| compound | space group | case | theory | mean density of states in a window of roughly ±0.2 eV centred on E_F [states/eV per atom] |
|---|---|---|---|---|
| Sr2ZnGeN | P21/m | (010) surface, 5.6 Å film | r2SCAN meta-GGA | 0.277 |